Crystal, Symmetry, System, Method, Remark, Result
Heusler MgNi2In, Fm-3m, r2SCAN structure, LAK, -, ballistic conductance per area (across the (001) plane) 0.942 ×10¹⁵ S/m²; ballistic conductance per area (across the (110) plane) 0.977 ×10¹⁵ S/m²; ballistic conductance per area (across the (111) plane) 1.02 ×10¹⁵ S/m²
LiNi2Si, Fm-3m, -, r²SCAN, not checked against measurements, ballistic conductance per area (across the (001) plane) 1.15 ×10¹⁵ S/m²; ballistic conductance per area (across the (110) plane) 1.19 ×10¹⁵ S/m²; ballistic conductance per area (across the (111) plane) 1.23 ×10¹⁵ S/m²; ballistic conductance per area (mean over all planes) 1.19 ×10¹⁵ S/m²
Lu5Ni2In4, "Pbam, #55", "r2SCAN structure, axes c < a < b", r2SCAN+SOC, -, ballistic conductance per area (across the (111) plane) 0.458 ×10¹⁵ S/m²
Zr4Al3, "P6/mmm, #191", r2SCAN structure, r2SCAN+SOC, -, ballistic conductance per area (across the (0001) plane) 0.493 ×10¹⁵ S/m²; ballistic conductance per area (across the (10-10) plane) 0.338 ×10¹⁵ S/m²; ballistic conductance per area (across the (11-20) plane) 0.335 ×10¹⁵ S/m²; ballistic conductance per area (across the (10-11) plane) 0.475 ×10¹⁵ S/m²
hcp calcium, -, r2SCAN structure, GGA-PBEsol, -, ballistic conductance per area (across the (0001) plane) 0.425 ×10¹⁵ S/m²; ballistic conductance per area (across the (10-10) plane) 0.319 ×10¹⁵ S/m²; ballistic conductance per area (across the (11-20) plane) 0.328 ×10¹⁵ S/m²; ballistic conductance per area (across the (10-11) plane) 0.367 ×10¹⁵ S/m²
HfNiP, "Pnma, #62", "r2SCAN structure, axes b < a < c", GGA-PBEsol, -, ballistic conductance per area (across the (111) plane) 0.339 ×10¹⁵ S/m²
LuCd2, "P6/mmm, #191", -, r2SCAN+SOC, not checked against measurements; the lattice has imaginary phonons at 295 K in one or more functionals, ballistic conductance per area (across the (0001) plane) 0.817 ×10¹⁵ S/m²; ballistic conductance per area (across the (10-10) plane) 0.585 ×10¹⁵ S/m²; ballistic conductance per area (across the (11-20) plane) 0.604 ×10¹⁵ S/m²; ballistic conductance per area (across the (10-11) plane) 0.791 ×10¹⁵ S/m²; ballistic conductance per area (mean over all planes) 0.706 ×10¹⁵ S/m²
YNi4P2, "P42/mnm, #136", r2SCAN structure, HSE, -, ballistic conductance per area (across the (001) plane) 0.429 ×10¹⁵ S/m²; ballistic conductance per area (across the (100) plane) 0.512 ×10¹⁵ S/m²; ballistic conductance per area (across the (110) plane) 0.528 ×10¹⁵ S/m²; ballistic conductance per area (across the (101) plane) 0.457 ×10¹⁵ S/m²; ballistic conductance per area (across the (111) plane) 0.471 ×10¹⁵ S/m²
TiCuSi, Pnma, "r2SCAN structure, axes b < a < c", r²SCAN, -, ballistic conductance per area (across the (001) plane) 0.340 ×10¹⁵ S/m²; ballistic conductance per area (across the (100) plane) 0.499 ×10¹⁵ S/m²; ballistic conductance per area (across the (010) plane) 0.352 ×10¹⁵ S/m²; ballistic conductance per area (across the (110) plane) 0.386 ×10¹⁵ S/m²; ballistic conductance per area (across the (101) plane) 0.458 ×10¹⁵ S/m²; ballistic conductance per area (across the (011) plane) 0.354 ×10¹⁵ S/m²
Rh3Te2, Cmcm, "r2SCAN structure, axes a < c < b", GGA-PBEsol, -, ballistic conductance per area (across the (111) plane) 0.566 ×10¹⁵ S/m²
C15 YRh2, -, r2SCAN structure, HSE, -, ballistic conductance per area (across the (001) plane) 0.478 ×10¹⁵ S/m²; ballistic conductance per area (across the (110) plane) 0.474 ×10¹⁵ S/m²; ballistic conductance per area (across the (111) plane) 0.463 ×10¹⁵ S/m²
Ti2GaC MAX phase, "P63/mmc, #194", r2SCAN structure, HSE, -, ballistic conductance per area (across the (0001) plane) 0.192 ×10¹⁵ S/m²; ballistic conductance per area (across the (10-10) plane) 0.537 ×10¹⁵ S/m²; ballistic conductance per area (across the (11-20) plane) 0.512 ×10¹⁵ S/m²; ballistic conductance per area (across the (10-11) plane) 0.531 ×10¹⁵ S/m²
anti-post-perovskite V3PN, -, -, RPBE, not checked against measurements, ballistic conductance per area (across the (001) plane) 0.773 ×10¹⁵ S/m²; ballistic conductance per area (across the (100) plane) 0.769 ×10¹⁵ S/m²; ballistic conductance per area (across the (010) plane) 0.517 ×10¹⁵ S/m²; ballistic conductance per area (across the (110) plane) 0.748 ×10¹⁵ S/m²; ballistic conductance per area (across the (101) plane) 0.792 ×10¹⁵ S/m²; ballistic conductance per area (across the (011) plane) 0.703 ×10¹⁵ S/m²
AuAl, "P21/m, #11", -, r2SCAN+SOC, not checked against measurements, ballistic conductance per area (across the (001) plane) 0.632 ×10¹⁵ S/m²; ballistic conductance per area (across the (100) plane) 0.398 ×10¹⁵ S/m²; ballistic conductance per area (across the (010) plane) 0.473 ×10¹⁵ S/m²; ballistic conductance per area (across the (110) plane) 0.484 ×10¹⁵ S/m²; ballistic conductance per area (across the (101) plane) 0.549 ×10¹⁵ S/m²; ballistic conductance per area (across the (011) plane) 0.540 ×10¹⁵ S/m²
potarite (PdHg), P4/mmm, r2SCAN structure, LAK, -, ballistic conductance per area (across the (001) plane) 0.729 ×10¹⁵ S/m²; ballistic conductance per area (across the (100) plane) 0.589 ×10¹⁵ S/m²; ballistic conductance per area (across the (110) plane) 0.490 ×10¹⁵ S/m²; ballistic conductance per area (across the (101) plane) 0.588 ×10¹⁵ S/m²; ballistic conductance per area (across the (111) plane) 0.571 ×10¹⁵ S/m²
YPt2, "Fd-3m, #227", r2SCAN structure, r2SCAN+SOC, -, ballistic conductance per area (across the (001) plane) 0.310 ×10¹⁵ S/m²; ballistic conductance per area (across the (110) plane) 0.312 ×10¹⁵ S/m²; ballistic conductance per area (across the (111) plane) 0.321 ×10¹⁵ S/m²
ZrW2, "Fd-3m, #227", r2SCAN structure, LAK, -, ballistic conductance per area (across the (001) plane) 0.421 ×10¹⁵ S/m²; ballistic conductance per area (across the (110) plane) 0.432 ×10¹⁵ S/m²; ballistic conductance per area (across the (111) plane) 0.434 ×10¹⁵ S/m²
La5Pb3P, P63/mcm, r2SCAN structure, HSE, "its Fermi surface is small, so slight doping could change this greatly; this method found a gap on its coarse mesh, which may be false", ballistic conductance per area (across the (0001) plane) 0.0228 ×10¹⁵ S/m²; ballistic conductance per area (across the (10-10) plane) 0.0202 ×10¹⁵ S/m²; ballistic conductance per area (across the (11-20) plane) 0.0204 ×10¹⁵ S/m²; ballistic conductance per area (across the (10-11) plane) 0.0220 ×10¹⁵ S/m²
D019 WIr3, -, r2SCAN structure, HSE, -, ballistic conductance per area (across the (0001) plane) 0.717 ×10¹⁵ S/m²; ballistic conductance per area (across the (10-10) plane) 0.610 ×10¹⁵ S/m²; ballistic conductance per area (across the (11-20) plane) 0.605 ×10¹⁵ S/m²; ballistic conductance per area (across the (10-11) plane) 0.743 ×10¹⁵ S/m²
Lu3Ni6Si2, "Im-3m, #229", r2SCAN structure, LAK, -, ballistic conductance per area (across the (001) plane) 0.126 ×10¹⁵ S/m²; ballistic conductance per area (across the (110) plane) 0.126 ×10¹⁵ S/m²; ballistic conductance per area (across the (111) plane) 0.128 ×10¹⁵ S/m²
B2 ScRh, Pm-3m, r2SCAN structure, GGA-PBEsol, -, ballistic conductance per area (across the (001) plane) 0.446 ×10¹⁵ S/m²; ballistic conductance per area (across the (110) plane) 0.465 ×10¹⁵ S/m²; ballistic conductance per area (across the (111) plane) 0.471 ×10¹⁵ S/m²
LuNiGa2, "Cmcm, #63", "r2SCAN structure, axes a < c < b", r²SCAN, -, ballistic conductance per area (across the (111) plane) 0.514 ×10¹⁵ S/m²
CsCl-type MgPd, Pm-3m, r2SCAN structure, GGA-PBEsol, the lattice has imaginary phonons at 295 K in one or more functionals, ballistic conductance per area (across the (001) plane) 0.876 ×10¹⁵ S/m²; ballistic conductance per area (across the (110) plane) 0.920 ×10¹⁵ S/m²; ballistic conductance per area (across the (111) plane) 0.994 ×10¹⁵ S/m²
Nb3S4, "P63/m, #176", r2SCAN structure, r2SCAN+SOC, -, ballistic conductance per area (across the (0001) plane) 0.305 ×10¹⁵ S/m²; ballistic conductance per area (across the (10-10) plane) 0.0991 ×10¹⁵ S/m²; ballistic conductance per area (across the (11-20) plane) 0.0993 ×10¹⁵ S/m²; ballistic conductance per area (across the (10-11) plane) 0.284 ×10¹⁵ S/m²